| formula | symmetry | system | functional | remark | result | experiment |
|---|---|---|---|---|---|---|
| PbSi$_5$Ge$_6$ | P3m1 | - | r²SCAN | - | D(E) averaged from about 0.4 eV below to about 0.4 eV above E$_F$ 0.084 states/eV per atom | - |
| NbMoTe$_4$ | P$\bar{6}$m2 | Te$_{\mathrm{i}}^{0}$ defect, 24-atom supercell | rVV10 | - | D(E) averaged from about 0.4 eV below to about 0.4 eV above E$_F$ 0.354 states/eV per atom | - |
| Sr$_2$CuO$_2$Br$_2$ | I4/mmm | V$_{\mathrm{Br}}^{0}$ defect, 35-atom supercell | PBE+D4 | - | D(E) averaged from about 0.4 eV below to about 0.4 eV above E$_F$ 0.099 states/eV per atom | - |
| TiTaSiGe | Pmm2 | Al$_{\mathrm{Ge}}$ defect, x_Al = 12.5% | rev-vdW-DF2 | - | D(E) averaged from about 0.4 eV below to about 0.4 eV above E$_F$ 0.515 states/eV per atom | - |
| Ni | Fm-3m | - | GGA-PBE | - | D(E) averaged from about 0.4 eV below to about 0.4 eV above E$_F$ 1.491 states/eV per atom; spin polarisation near the Fermi level -65.65 %; largest local spin magnetic moment μ$_{spin}$ 0.669 μB | ordered moment = 0.6 μB (fcc, for Ni, 0 K, neutron diffraction) |
| Hf$_4$CN$_3$ | R$\bar{3}$m | V$_{\mathrm{N}}^{0}$ defect (site 1 of 2), 32-atom supercell | GGA-PBEsol | - | D(E) averaged from about 0.4 eV below to about 0.4 eV above E$_F$ 0.251 states/eV per atom | - |
| MnInAl | Fmmm | - | GGA-PBEsol | - | D(E) averaged from about 0.4 eV below to about 0.4 eV above E$_F$ 0.643 states/eV per atom; spin polarisation near the Fermi level -19.69 %; largest local spin magnetic moment μ$_{spin}$ 1.678 μB | - |
| LaAlGe | I4$_1$md | Ge$_{\mathrm{Al}}^{0}$ defect, 30-atom supercell | r²SCAN | - | D(E) averaged from about 0.4 eV below to about 0.4 eV above E$_F$ 0.318 states/eV per atom | - |
| ordered Hf$_{0.5}$Ti$_{0.5}$ | C2/m | - | GGA-PBEsol | - | D(E) averaged from about 0.4 eV below to about 0.4 eV above E$_F$ 1.156 states/eV per atom; orientationally averaged unscreened plasma frequency 3.851 eV; ⟨ρλ⟩ (orientational average) 11.86 10⁻¹⁶ Ω m²; enthalpy of mixing ΔH$_{mix}$ with respect to pure P63/mmc hafnium and P63/mmc titanium 36.72 meV/atom | - |
| TaWCo$_6$ | P$\bar{6}$m2 | Ni$_{\mathrm{Co}}$ defect (site 2 of 2), +0.75% equibiaxial strain parallel to (0001), Ni doping level 8.33% | DFT-LDA | - | D(E) averaged from about 0.4 eV below to about 0.4 eV above E$_F$ 0.884 states/eV per atom | - |
| NaPt$_3$B | P6/mmm | V$_{\mathrm{Na}}^{0}$ defect (20-fold site), 30-atom supercell | r²SCAN | - | D(E) averaged from about 0.4 eV below to about 0.4 eV above E$_F$ 0.281 states/eV per atom | - |
| WMoIrCo$_2$Cu$_3$ | Pm | - | GGA-PBEsol | - | D(E) averaged from about 0.4 eV below to about 0.4 eV above E$_F$ 0.881 states/eV per atom; enthalpy of mixing ΔH$_{mix}$ from the Amm2 end members WMoIrCo$_5$ and WMoIrCu$_5$ 45.13 meV/atom | - |
| Nb$_2$MoN$_3$ | Cmcm | C$_{\mathrm{i}}^{0}$ defect, 36-atom supercell | DFT-LDA | - | D(E) averaged from about 0.4 eV below to about 0.4 eV above E$_F$ 0.312 states/eV per atom | - |
| W3Mo2 | Fmmm | Nb substituting for W (next to 2 Mo and 6 W), 16.7% Nb | GGA-PBEsol | - | D(E) averaged from about 0.4 eV below to about 0.4 eV above E$_F$ 0.520 states/eV per atom | - |
| ThPd$_4$Al$_8$ | I4/mmm | Zn$_{\mathrm{Pd}}$ defect, x_Zn = 25% | optB86b-vdW | - | D(E) averaged from about 0.4 eV below to about 0.4 eV above E$_F$ 0.317 states/eV per atom | - |
| Al3As3N8 | Pm | neutral H interstitial, 28-atom cell | GGA-PBE | - | D(E) averaged from about 0.4 eV below to about 0.4 eV above E$_F$ 0.080 states/eV per atom | - |
| Hf$_2$CuAl$_3$ | R$\bar{3}$m | Al$_{\mathrm{Cu}}^{0}$ defect, 24-atom supercell | GGA-PBE | - | D(E) averaged from about 0.4 eV below to about 0.4 eV above E$_F$ 0.574 states/eV per atom | - |
| Zr3CN | R3c | neutral Zr vacancy, 30-atom cell | GGA-PBE | - | D(E) averaged from about 0.4 eV below to about 0.4 eV above E$_F$ 0.608 states/eV per atom | - |
| HfCoB | P$\bar{6}$2m | - | PW91 | doubtful: the average over energy may be far from the value at the Fermi level itself, and can even change the other way | D(E) averaged from about 0.4 eV below to about 0.4 eV above E$_F$ 0.431 states/eV per atom | - |
| L12 Mg$_3$In | Pm$\bar{3}$m | In$_{\mathrm{i}}^{0}$ defect, 32-atom supercell | GGA-PBEsol | - | D(E) averaged from about 0.4 eV below to about 0.4 eV above E$_F$ 0.382 states/eV per atom | - |
| Ga$_3$Te$_4$ | I4$_1$/amd | - | GGA-PBEsol | - | D(E) averaged from about 0.4 eV below to about 0.4 eV above E$_F$ 0.302 states/eV per atom | - |
| VMoCoNi$_3$ | C2 | - | GGA-PBE | - | D(E) averaged from about 0.4 eV below to about 0.4 eV above E$_F$ 0.991 states/eV per atom; enthalpy of mixing ΔH$_{mix}$ from the C2/m end members VMoNi$_4$ and VMoCo$_4$ 6.153 meV/atom | - |
| TaMoSSe$_3$ | P3m1 | (0001) biaxial strain, ε$_∥$ = +1% | GGA-PBE | doubtful | D(E) averaged from about 0.4 eV below to about 0.4 eV above E$_F$ 0.375 states/eV per atom | - |
| NiCo$_2$S$_4$ | I4$_1$/amd | - | GGA-PBEsol | - | D(E) averaged from about 0.4 eV below to about 0.4 eV above E$_F$ 0.515 states/eV per atom | - |
| Co$_4$HfZrSi$_4$ | Cmmm | - | GGA-PBE | - | D(E) averaged from about 0.4 eV below to about 0.4 eV above E$_F$ 0.547 states/eV per atom | - |
| Ag | Im$\bar{3}$m | - | WC | doubtful | D(E) averaged from about 0.4 eV below to about 0.4 eV above E$_F$ 0.283 states/eV per atom | - |
| MoVTe4 | P-6m2 | - | GGA-PBE | - | D(E) averaged from about 0.4 eV below to about 0.4 eV above E$_F$ 0.333 states/eV per atom; spin polarisation near the Fermi level -18.07 %; largest local spin magnetic moment μ$_{spin}$ 0.879 μB | - |
| ZrTa$_2$Nb$_3$N$_6$ | Cm | V$_{\mathrm{N}}^{0}$ defect (next to 5 Nb and 1 Zr), 36-atom supercell | r²SCAN | - | D(E) averaged from about 0.4 eV below to about 0.4 eV above E$_F$ 0.283 states/eV per atom | - |
| Ga3AlN3P | P3m1 | neutral Al vacancy, 32-atom cell | DFT-LDA | - | D(E) averaged from about 0.4 eV below to about 0.4 eV above E$_F$ 0.092 states/eV per atom | - |
| W$_2$Mo$_2$Se$_3$Te$_5$ | Pm | Sb$_{\mathrm{Te}}$ defect (site 3 of 5), x_Sb = 20% | r2SCAN+rVV10 | - | D(E) averaged from about 0.4 eV below to about 0.4 eV above E$_F$ 0.350 states/eV per atom | - |
| MnCoNi$_6$ | P4/mmm | N$_{\mathrm{i}}^{0}$ defect, 32-atom supercell | GGA-PBEsol | - | D(E) averaged from about 0.4 eV below to about 0.4 eV above E$_F$ 1.166 states/eV per atom; spin polarisation near the Fermi level -45.46 %; total spin moment m$_s$ of the cell 32.82 μB | - |
| Ca$_2$Y$_2$CAs$_2$ | P$\bar{6}$m2 | P$_{\mathrm{C}}$ defect, on 1 of 4 sublattice sites | AM05 | doubtful | D(E) averaged from about 0.4 eV below to about 0.4 eV above E$_F$ 0.238 states/eV per atom | - |